Calculated properties

Task: estimate the r2SCAN+rVV10 with HSE06 band edges result for a Se(Bi) center in Bi2Se2S (#160) (Wyckoff site 3a, x = 0, y = 0, z = 0) (remark: further charges may be stable).
Answer: transition level above valence band (+1/-1) 0.57 eV and transition level below conduction band (+1/-1) 0.54 eV

Q: What does r2SCAN+rVV10 with HSE06 band edges give for a Li(Mg) center in Mg2In2Se5 (#164)?
A: The transition level above valence band (0/-1) is 0.50 eV and the transition level below conduction band (0/-1) is 0.95 eV.

Task: estimate the HSE06 result for a V(S) center in Sr4Se3S (#123) (remark: further charges may be stable).
Answer: transition level above valence band (+2/+1) 1.52 eV, transition level below conduction band (+2/+1) 1.58 eV, transition level above valence band (+1/0) 2.63 eV and transition level below conduction band (+1/0) 0.47 eV

Q: What does HSE06 give for a H(i) center in Ga2TeS4 (#87) (remark: further charges may be stable)?
A: The transition level above valence band (+1/-1) is 1.66 eV and the transition level below conduction band (+1/-1) is 0.93 eV.